gas-phase reaction Al(Me-amd)(CH3)2 → Al(CH3)3 + CH3NCNCH3, Me-amd: N,N'-dimethylacetamidinate by CCSD(T)//PBE0-D3(BJ) (remark: the same calculation in ωB97M-V missed its lab check on main-group barriers; the saddle lies below the separated products; a bond opens before this saddle, over an unknown barrier) -> activation enthalpy at 298 K (one step) 254.7 kJ mol⁻¹
amorphous oxide with a metal composition of In:Ga:Zn = 5:1:6, O atom (bonded to 1 In and 3 Zn; 3.74 Å from the defect) at interstitial H (charge -1; as H on metal; nearest metals Zn at 1.6 Å, In at 2.0 Å, Zn at 3.0 Å, Ga at 3.1 Å and Zn at 3.2 Å) by r2SCAN (remark: such values missed their lab check; a learned potential made the glass; usually not the lowest form at this charge) -> NQCC C_Q for ¹⁷O -2.81 MHz, asymmetry parameter η of the electric field gradient tensor 0.58
Si(110), with one H on each top Si atom, band of the antisymmetric C-H stretch of CH3 bonded to Si (6 modes per cell) at the reacting site after the step Si-H* + SiMe3(NMe2) → Si-SiMe3* + HNMe2, 1.3 nm² cell by r2SCAN+rVV10 (remark: the product may have lower forms) -> harmonic vibrational frequency of the band's lowest mode 3091 cm^-1, harmonic vibrational frequency of the band's highest mode 3121 cm^-1
freestanding (011)-oriented HfO2 thin film 8 cation layers thick, cut from the ferroelectric orthorhombic Pca2_1 phase, polar axis c, with 2 H2O taken up on each face per 37 Å² cell by r2SCAN+rVV10 (remark: not checked against measurements) -> mean bond length in cation plane 7 from the P+ surface 2.120 Å, mean bond length in cation plane 8 from the P+ surface 2.117 Å
free-standing (011) slab of antipolar orthorhombic (Pbca) Hf0.5Zr0.5O2 with 8 cation layers, indexed on a 10.0 × 5.2 × 5.1 Å cell, Hf and Zr in alternate planes, bare by r2SCAN+rVV10 (remark: not checked against measurements) -> average cation Bader charge in cation layer 7 (counted from the surface with the higher vacuum level) 2.65 e, average cation Bader charge in cation layer 8 (counted from the surface with the higher vacuum level) 2.57 e
the gas-phase dissociative electron attachment e⁻ + Ag(OH) → Ag + OH⁻ by r2SCAN-D4//ωB97X-D3(BJ) (remark: not checked against measurements) -> 0 K thermochemical limit for the reaction 0.70 eV
BaZrO3 perovskite, stress-free, space group I4/mcm, pseudocubic axes a ≤ b ≤ c by PBEsol (remark: not checked against measurements; its symmetry isn't settled) -> mean metal–anion–metal bridging angle between octahedra 172.9 deg
bare Ru(0001), reaction [CH3O3S]* + HfCl4 → Cl* + [CH3O3S]HfCl3* at a full inhibitor layer of methanesulfonic acid (bound by MeSO3H → CH3SO3* + ½ H2; 5.7 per nm²), less one molecule per cell,, 1.57 nm² cell by rev-vdW-DF2//r2SCAN+rVV10 (remark: not checked against measurements) -> reaction energy with the products still adsorbed, referenced to the separated reactants -1.90 eV
TiN(100) (clean surface), reaction PhSH → SH* + C6H5* (PhSH = benzenethiol), 1.16 nm² cell, gas at 10 Pa by transition-state theory on r2SCAN+rVV10 (remark: this method missed its lab check on sticking probabilities; the product can fall back, so it assumes a further step that takes 1 s; with estimated vibrations) -> log10 of the net rate per site in s⁻¹ at 150 °C, for this reaction in the absence of competing ones 3.8, log10 of the net rate per site in s⁻¹ at 250 °C, for this reaction in the absence of competing ones 1.0, log10 of the net rate per site in s⁻¹ at 350 °C, for this reaction in the absence of competing ones -1.4, log10 of the net rate per site in s⁻¹ at 450 °C, for this reaction in the absence of competing ones -3.1
the reaction HCOO* → CO2* + H* on Ir(211) by rev-vdW-DF2 (remark: this method missed its lab check; a much lower path may exist) -> E_TS − E_IS, with the adsorbed reactant as initial state 1.13 eV
Cu (Fm-3m), Al-Ti pair (Al on Cu's site and Ti on Cu's site), 108-site supercell by RPBE on rescaled r2SCAN geometries (remark: not checked against measurements; only an order of magnitude, with no vibrational entropy) -> base-10 logarithm of the mass-action constant for pair formation at 100 °C (dilute solution, concentrations per host atom) 1.8, base-10 logarithm of the mass-action constant for pair formation at 400 °C (dilute solution, concentrations per host atom) 1.7
zinc blende Si0.5Ge0.5, P_Ge–V_Si center, an ordered alloy, charge -2, spin 1/2, about Cs symmetry by HSE06 -> net unpaired spin on all germanium atoms combined 0.62 electrons, net unpaired spin on all phosphorus atoms combined 0.01 electrons, net unpaired spin on all silicon atoms combined 0.38 electrons